First-principles data

Crystal & Symmetry & Case & Theory & Calculated energy gap [eV] \\
\hline
Hg$_3$MgS$_4$ & No. 160 & uniaxially strained by +2% along [1$\bar{1}$00], zero transverse strain & HSE & 0.90 \\
Sr2CuNiO3Se & P4/nmm & - & PBEsol+SOC & 0.00 \\
Ga$_5$IrHf & No. 123 & - & HSE & 0.00 \\
CuSr$_2$Sb & No. 225 & - & WC & 0.24 \\
MgInN & P4/nmm & - & MVS & 0.00 \\
Cu$_4$KRbCl$_4$I$_2$ & No. 6 & biaxially strained by +4.5% in the (100) plane, cell otherwise fixed & r2SCAN0 & 4.30 \\
CoZrSi & No. 62 & biaxial ε$_∥$ = -3%, (100) plane & HISS & 0.00 \\
Au7Ag2 & P-31m & - & BEEF-vdW & 0.00 \\